Calculated properties

We ran PBEsol on tetragonal PbSn3SSeTe2 [I4mm, no. 107] and found that its heat of formation is -0.35 eV atom⁻¹.

We ran PET-OMAD-S (machine-learned potential) on monoclinic Mo2V7 [C2/m, no. 12] and found that its heat of formation is -0.08 eV atom⁻¹.

We ran SevenNet-l3i5 (machine-learned potential) on monoclinic KICl2 [C2/c, no. 15] and found that its heat of formation is -1.17 eV atom⁻¹.

We ran LDA on tetragonal InCaAs [P4/nmm, no. 129] (remark: doubtful: it includes the strain energy of another functional's geometry) and found that its heat of formation is -0.74 eV atom⁻¹.

We ran PBEsol on monoclinic Y5LaP6 [C2/m, no. 12] and found that its heat of formation is -1.65 eV atom⁻¹.

We ran MACE-MPA-0 (machine-learned potential) on CoPdGe2Si2 [R3m] and found that its heat of formation is -0.22 eV atom⁻¹.

We ran PBEsol on Nb3TiC2Ge2 [P3m1] and found that its heat of formation is -0.70 eV atom⁻¹.

When orthorhombic W4MoTa3B4 [Amm2, no. 38] is calculated with HSE06 (remark: doubtful: it includes the strain energy of another functional's geometry), the heat of formation is -0.47 eV atom⁻¹.

When trigonal Ni2CoV3Si3 [P3m1, no. 156] is calculated with r2SCAN+rVV10, the heat of formation is -0.08 eV atom⁻¹.

We ran SCAN+rVV10 on rhombohedral Ge4Te3Se [R-3m, no. 166] (remark: doubtful: it includes the strain energy of another functional's geometry) and found that its heat of formation is -0.05 eV atom⁻¹.

We ran LDA on Cu2CdO4 [Fd-3m] (remark: doubtful: it includes the strain energy of another functional's geometry) and found that its heat of formation is -0.89 eV atom⁻¹.

When Ba2Sr8Mg [C2/m] is calculated with PET-OMat-S (machine-learned potential), the heat of formation is 0.03 eV atom⁻¹.

When orthorhombic MgAs2 [Cmce, no. 64] is calculated with HSE06 (remark: doubtful: it includes the strain energy of another functional's geometry), the heat of formation is -0.39 eV atom⁻¹.

When monoclinic Ag4La5 [C2/m, no. 12] is calculated with HSE06 (remark: doubtful: it includes the strain energy of another functional's geometry), the heat of formation is -0.19 eV atom⁻¹.

When orthorhombic Al3NiLu2LaGe2 [Amm2, no. 38] is calculated with r²SCAN, the heat of formation is -0.74 eV atom⁻¹.

When Sr2VN3 [C2/c] is calculated with HSE06 (remark: doubtful: it includes the strain energy of another functional's geometry), the heat of formation is -1.23 eV atom⁻¹.